First-principles data

Crystal & Symmetry & Case & Theory & Result & expt. \\
\hline
orthorhombic Sn$_{2}$BiYO$_{7}$ & Imma & free holes & HSE06+SOC & Seebeck coefficient at 600 K (doping 1e+18 per cm³) 634 μV/K; Seebeck coefficient at 600 K (doping 1e+19 per cm³) 437 μV/K; Seebeck coefficient at 600 K (doping 1e+20 per cm³) 246 μV/K; Seebeck coefficient at 600 K (doping 1e+21 per cm³) 107 μV/K & - \\
orthorhombic InPO$_{4}$ & Pnma & - & HSE06 & electronic permittivity 2.92; refractive index 1.71; birefringence 0.016; reflectance below the gap 0.069; electronic polarisability 6.95 Å³ per formula unit & InPO4 (orthorhombic, Cmcm): refractive index 1.623 (greatest principal value) \\
tetragonal ordered ZnGe$_{0.5}$Si$_{0.5}$N$_{2}$ & I$\bar{4}$2m & free holes & r²SCAN+SOC & highest power factor over relaxation time (300 K) 20 ×10¹⁰ W/(m K² s); highest power factor over relaxation time (600 K) 49 ×10¹⁰ W/(m K² s); highest power factor over relaxation time (900 K) 67 ×10¹⁰ W/(m K² s) & - \\
tetragonal GaBe$_{2}$CuSe$_{4}$ & I$\bar{4}$2m & calculated at 300 K & r²SCAN & lattice thermal conductivity (a) 18 W/(m K); lattice thermal conductivity (b) 18 W/(m K); lattice thermal conductivity (c) 15 W/(m K) & - \\
orthorhombic Y$_{4}$GeO$_{8}$ & Pnma & - & r²SCAN & highest phonon frequency 780 cm-1; mean phonon frequency 347 cm-1; Debye temperature of the mean phonon frequency 665 K; widest phonon gap 53 cm-1; zero point energy 64.5 meV/atom; isochoric specific heat at 298 K 0.453 J/(g K) & - \\
cubic Rh$_{3}$Hf & Pm$\bar{3}$m & - & r²SCAN & strongest Raman line efficiency 0 ×10⁻⁹ per cm per sr; total Raman efficiency 0 ×10⁻⁹ per cm per sr & - \\
post-perovskite ZnNaF$_{3}$ & - & calculated at 300 K & r²SCAN & frequency below which heat is carried (50%) 82 cm-1; frequency below which heat is carried (90%) 275 cm-1 & - \\
orthorhombic Al$_{2}$SrO$_{4}$ & Ama2 & n-type conduction & r²SCAN+SOC & Seebeck coefficient at 900 K (doping 1e+18 per cm³) -537 μV/K; Seebeck coefficient at 900 K (doping 1e+19 per cm³) -340 μV/K; Seebeck coefficient at 900 K (doping 1e+20 per cm³) -158 μV/K & - \\